First-principles data

When MgZn2Hg2Te5 (Imm2) is calculated with r2SCAN, the hole mass (harmonic mean over directions) is 0.197 m_e.

We ran r2SCAN on cubic Cs2LiNF6 (Fm-3m, cubic) (under an applied pressure of 6 GPa) (remark: doubtful) and found that its hole mass (harmonic mean over directions) is 4.145 m_e.

We ran LDA on CsTlIn2ICl3 (Pm) (remark: doubtful) and found that its hole mass (harmonic mean over directions) is 1.868 m_e.

When monoclinic ScAg3As2O8 (C2/m, monoclinic) (+0.8% isotropic strain within the (100) plane) is calculated with HSE06 (remark: doubtful), the hole mass (harmonic mean over directions) is 3.681 m_e.

We ran LAK on orthorhombic cesium lead triiodide (Cmcm, orthorhombic) (at the lattice parameters of TlPbI3) (remark: doubtful) and found that its hole mass (harmonic mean over directions) is 0.553 m_e.

We ran r2SCAN on ZrSiC2 (P3m1) (-1.5% biaxial strain in the (0001) plane) and found that its hole mass (harmonic mean over directions) is 0.280 m_e, its energy relative to the unstrained cell is 5.706 meV/atom and its mean in-plane stress, positive in tension is -4.652 GPa.

When orthorhombic SNF3 (Pnma, orthorhombic) is calculated with v2-sregTM (remark: doubtful), the hole mass (harmonic mean over directions) is 3.478 m_e.

When monoclinic LiCdBr3 (C2/m, monoclinic) is calculated with vdW-DF3-opt1, the hole mass (harmonic mean over directions) is 0.980 m_e.

We ran r2SCAN on trigonal ordered Cd0.5Mg0.5Se0.25Te0.75 (P3m1, trigonal) and found that its hole mass (harmonic mean over directions) is 0.363 m_e.

When tetragonal Ag2Bi2ZrO4Se2 (I4/mmm, tetragonal) (+1.5% isotropic strain within the (001) plane) is calculated with r2SCAN, the hole mass (harmonic mean over directions) is 0.656 m_e, the median energy of the optical transitions is 4.418 eV, the energy relative to the unstrained cell is 5.799 meV/atom and the mean in-plane stress, positive in tension is 3.789 GPa.

We ran GLLB-SC on wurtz-kesterite Ag2ZnSiS4 (under an applied pressure of 3 GPa) and found that its hole mass (harmonic mean over directions) is 0.886 m_e.

When monoclinic C20H12F2N4O4 (C2/c, monoclinic) (+1% isotropic strain within the (100) plane) is calculated with r2SCAN+D3(BJ) (remark: doubtful), the hole mass (harmonic mean over directions) is 9.211 m_e.

We ran LDA on orthorhombic Ag3BrI2 (Imm2, orthorhombic) and found that its hole mass (harmonic mean over directions) is 0.371 m_e.

We ran PBEsol on tetragonal Pb2HFBr2 (P-4m2, tetragonal) (remark: doubtful: it relaxed to a cell whose proportions differ from the given one's by over 8%) and found that its hole mass (harmonic mean over directions) is 0.481 m_e.

We ran r2SCAN on monoclinic GaAlBAs3 (Cm, monoclinic) and found that its hole mass (harmonic mean over directions) is 0.194 m_e, its shear modulus (Hill average) is 60.68 GPa, its Young's modulus (Hill average) is 148.3 GPa, its Poisson's ratio (Hill average) is 0.222 and its Vickers hardness (empirical estimate) is 9.163 GPa.

When hexagonal GaBN2 (P-6m2, hexagonal) (under an applied pressure of 1 GPa) is calculated with TASK (remark: doubtful), the hole mass (harmonic mean over directions) is 0.511 m_e.

When monoclinic Ag2LaSbTe3S (Pm, monoclinic) (at the lattice parameters of Na2LaSbTe3S) is calculated with r2SCAN (remark: doubtful), the hole mass (harmonic mean over directions) is 0.326 m_e.

When tetragonal K2CaH4 (I4/mmm, tetragonal) is calculated with TPSS (remark: doubtful), the hole mass (harmonic mean over directions) is 2.791 m_e.

When triclinic Ag2CuPO4 (P1, triclinic) ([001] axis strained by +1.6%, remaining dimensions unchanged) is calculated with BEEF-vdW, the hole mass (harmonic mean over directions) is 2.769 m_e.

When CsIrS2 (R3m) is calculated with r2SCAN, the hole mass (harmonic mean over directions) is 0.933 m_e, the shear modulus (Hill average) is 41.74 GPa, the Young's modulus (Hill average) is 105.9 GPa, the elastic constant C11 is 161.3 GPa and the elastic constant C12 is 54.54 GPa.

We ran r2SCAN+D3(BJ) on rhombohedral CdBi2S4 (R-3m, rhombohedral) (+1.5% [1-100] uniaxial strain) and found that its hole mass (harmonic mean over directions) is 1.429 m_e, its energy relative to the unstrained cell is 1.244 meV/atom and its uniaxial stress, positive in tension is 1.137 GPa.

When orthorhombic Mg2AgAlS4 (Ama2, orthorhombic) is calculated with r2SCAN, the hole mass (harmonic mean over directions) is 0.821 m_e and the energy relative to the I-42m order is 38.07 meV/atom.

We ran r2SCAN on monoclinic ordered Zn0.375Cd0.625S (Pm, monoclinic) and found that its hole mass (harmonic mean over directions) is 0.450 m_e.

When rhombohedral Sr3SiN3 (R-3, rhombohedral) is calculated with PBEsol (remark: doubtful: the gap is so narrow that the bands may be inverted), the hole mass (harmonic mean over directions) is 0.576 m_e.